First-principles data

W2ReO9 (Cmmm), Ta substituting for W, 1 in 4; r2SCAN; density of states within about 0.4 eV of the Fermi level 0.078 states/eV per atom
Sr5Ga2Bi (Fmmm), Si substituting for Ga, 1 in 8; r2SCAN; density of states within about 0.4 eV of the Fermi level 0.750 states/eV per atom
L12 Pt3Ag (Pm-3m), Ga(Pt), 3.7% Ga; PBEsol; density of states within about 0.4 eV of the Fermi level 0.805 states/eV per atom
orthorhombic Pt4Ni3Cu9 (Amm2), neutral V(Pt) (next to 10 Cu and 2 Ni), 32-atom cell; r2SCAN+rVV10; density of states within about 0.4 eV of the Fermi level 0.602 states/eV per atom; spin polarisation near the Fermi level -39.40 %; net spin moment of the cell 5.756 μB; largest spin moment on one atom 0.828 μB
tetragonal HfAgGe2 (P4/nmm), Al(Ge) (next to 4 Ge and 4 Hf), 1 in 16; r2SCAN+SOC; density of states within about 0.4 eV of the Fermi level 0.387 states/eV per atom
monoclinic In4Se3S2 (C2/m), Si(In) (next to 3 S and 3 Se), 1 in 12; r2SCAN; density of states within about 0.4 eV of the Fermi level 0.221 states/eV per atom
tetragonal Pd7ZnSb2As2 (I4/mmm); GAM; density of states within about 0.4 eV of the Fermi level 0.423 states/eV per atom
SrPd2SnAs (P4/nmm), neutral As vacancy, 30-atom cell; HSE06; density of states within about 0.4 eV of the Fermi level 0.383 states/eV per atom
tetragonal AgGa6Sn (P4/mmm); LDA; density of states within about 0.4 eV of the Fermi level 0.370 states/eV per atom
hexagonal Hf4SeS (P-6m2), Mo(Hf) (3-fold site), 1 in 16; PBEsol; density of states within about 0.4 eV of the Fermi level 0.573 states/eV per atom
orthorhombic CuInHfO4 (Pmc2_1); r2SCAN; density of states within about 0.4 eV of the Fermi level 0.202 states/eV per atom
monoclinic Mg2Y2Cu (C2/c); r2SCAN+SOC; density of states within about 0.4 eV of the Fermi level 0.802 states/eV per atom
monoclinic Ta6Nb2CN3 (P2/m), neutral V(Ta) (site 2 of 3), 24-atom cell; MS1; density of states within about 0.4 eV of the Fermi level 0.408 states/eV per atom
rhombohedral Ti2Ni3Cu3 (R32); r2SCAN; density of states within about 0.4 eV of the Fermi level 0.442 states/eV per atom
tetragonal ZrTi2AgN (P4/mmm), Hf(Zr), 25% Hf; HSE06; density of states within about 0.4 eV of the Fermi level 0.498 states/eV per atom
hexagonal Ti2TaCu6 (P6/mmm), Li(Cu), 8.33% Li; PBEsol; density of states within about 0.4 eV of the Fermi level 0.561 states/eV per atom